Calculated properties

HSE06 + one-dimensional multiphonon theory run on beta-Si3N4 [P63/m], Os on Si's site, net spin 1 μB at charge -3 and 2 μB at charge -4 (remark: one charge is never the lowest (negative U); the spin is unsure; an unsure charge correction; the repulsion is overstated; such values missed their lab check badly, and real capture can be far faster) finished: electron capture cross-section σn at room temperature via direct multiphonon emission, defect charge q = -3 before capture = 1e-22 cm², electron capture cross-section σn at 450 K via direct multiphonon emission, defect charge q = -3 before capture = 8.6e-22 cm², direct multiphonon electron capture coefficient at room temperature for the defect in charge state -3 = 1.4e-15 cm³/s, apparent activation energy for thermally activated electron capture, from σn(T) near 300 K, capture at charge -3 = 0.15 eV
HSE06 + one-dimensional multiphonon theory run on baddeleyite-type HfO2, gold-on-hafnium substitution, M_tot = 1 μ_B at q = 0, M_tot = 0 μ_B at q = -1 (remark: one charge is never the lowest (negative U); the host also self-traps holes; from an extrapolated curve; such values missed their lab check badly, and real capture can be far faster) finished: hole capture cross-section σp at room temperature via direct multiphonon emission, defect charge q = -1 before capture = 1.2e-14 cm², hole capture cross-section σp at 150 K via direct multiphonon emission, defect charge q = -1 before capture = 2.8e-14 cm², hole capture cross-section σp at 450 K via direct multiphonon emission, defect charge q = -1 before capture = 7.1e-15 cm², direct multiphonon rate coefficient for hole capture at room temperature into the defect with initial charge q = -1 = 8.1e-08 cm³/s, apparent activation energy Eσ for hole capture at charge -1, from the cross-section near 300 K = -0.03 eV